Simulation summary

* Cd4Hg2SeSTe4 (C222, orthorhombic), +0.5% biaxial strain in the (001) plane: HSE06 calculated Eg (direct) 0.733 eV, strain energy 0.171 meV/atom, mean in-plane stress σ∥ (positive = tensile) 0.216 GPa
* C28H20N2O2S2 (P21/c, monoclinic), at 2 GPa: r²SCAN+D3(BJ) longest C–neighbour distance in the first coordination sphere 1.509 Å, relative volume variation -10.11 %